Simulation summary

formula  functional  result
sodium chloride (100) (Fm-3m) covered by BaMoO3 (100) (Pm-3m)  r2SCAN+rVV10  smallest cross-interface atomic separation 2.53 Å; interface dipole -0.0239 eV
carbon (100) (Fd-3m) covered by aluminum nitride (10-10) (P6_3mc), coincidence cell 3  r2SCAN+rVV10  smallest cross-interface atomic separation 1.31 Å
sodium chloride (100) (Fm-3m) covered by platinum monogermanide (001) (Pnma)  r2SCAN+rVV10  smallest cross-interface atomic separation 2.89 Å; interface dipole 0.730 eV
potassium telluride (111) (Fm-3m) covered by platinum (111) (Fm-3m)  r2SCAN+rVV10  smallest cross-interface atomic separation 2.61 Å; interface dipole 4.14 eV
Ca4Bi2O (001) (I4/mmm) covered by titanium (10-10) (P6_3/mmc)  r2SCAN+rVV10  smallest cross-interface atomic separation 2.87 Å; interface dipole 0.890 eV
tin dioxide (100) (P4_2/mnm) covered by nickel disilicide (111) (Fm-3m)  r2SCAN+rVV10  smallest cross-interface atomic separation 1.66 Å; interface dipole -1.71 eV
LaNi2 (111) (Fd-3m) covered by rhodium (111) (Fm-3m)  r2SCAN+rVV10  smallest cross-interface atomic separation 2.56 Å; junction contact potential 1.91 eV
zinc telluride (100) (F-43m) covered by lead titanate (100) (Pm-3m)  r2SCAN+rVV10  smallest cross-interface atomic separation 2.01 Å
sodium bromide (100) (Fm-3m) covered by tin (110) (I4_1/amd)  r2SCAN+rVV10  smallest cross-interface atomic separation 3.44 Å; interface dipole 0.212 eV
lithium antimonide (100) (Fm-3m) covered by lanthanum bismuthide (100) (Fm-3m), coincidence cell 3  r2SCAN+rVV10  smallest cross-interface atomic separation 2.69 Å; interface dipole 1.12 eV
magnesium oxide (100) (Fm-3m) covered by technetium (10-10) (P6_3/mmc)  r2SCAN+rVV10  smallest cross-interface atomic separation 2.22 Å; interface dipole 1.75 eV
boron nitride (0001) (P6_3/mmc) covered by AuSn4 (010) (Ccce), coincidence cell 2  r2SCAN+rVV10  smallest cross-interface atomic separation 3.20 Å; interface dipole 0.434 eV
lead fluoride (110) (Fm-3m) covered by gold (110) (Fm-3m)  r2SCAN+rVV10  smallest cross-interface atomic separation 2.54 Å; interface dipole 1.14 eV
strontium oxide (100) (Fm-3m) covered by palladium (100) (Fm-3m)  r2SCAN+rVV10  smallest cross-interface atomic separation 2.32 Å; interface dipole 2.71 eV
sodium bromide (100) (Fm-3m) covered by CuMnAs (001) (P4/nmm)  r2SCAN+rVV10  smallest cross-interface atomic separation 2.95 Å; interface dipole 1.51 eV
Cmcm LaRh(111) on F-43m InAs(110)  r2SCAN+rVV10  smallest cross-interface atomic separation 2.55 Å; interface dipole -1.04 eV
zinc sulfide (110) (F-43m) covered by V2GaC (0001) (P6_3/mmc), coincidence cell 3  r2SCAN+rVV10  smallest cross-interface atomic separation 2.33 Å; interface dipole 0.627 eV
titanium dioxide (101) (I4_1/amd) covered by Nb3Te4 (10-10) (P6_3/m)  r2SCAN+rVV10  smallest cross-interface atomic separation 2.34 Å; interface dipole -1.41 eV
magnesium fluoride (101) (P4_2/mnm) covered by LaMg3 (111) (Fm-3m), coincidence cell 2  r2SCAN+rVV10  smallest cross-interface atomic separation 2.50 Å; interface dipole -0.176 eV
tin selenide (100) (Pnma) covered by tungsten carbide (10-10) (P-6m2)  r2SCAN+rVV10  smallest cross-interface atomic separation 2.28 Å; interface dipole 1.00 eV
alumina (100) (C2/m) covered by iridium oxide (101) (P4_2/mnm)  r2SCAN+rVV10  smallest cross-interface atomic separation 1.81 Å; interface dipole 0.684 eV
carbon (100) (Fd-3m) covered by gallium nitride (11-20) (P6_3mc)  r2SCAN+rVV10  smallest cross-interface atomic separation 1.30 Å
sodium chloride (100) (Fm-3m) covered by cobalt disilicide (111) (Fm-3m)  r2SCAN+rVV10  smallest cross-interface atomic separation 3.03 Å; interface dipole 0.503 eV
magnesium oxide (100) (Fm-3m) covered by cobalt (110) (Fm-3m), coincidence cell 2  r2SCAN+rVV10  smallest cross-interface atomic separation 2.11 Å; interface dipole 2.00 eV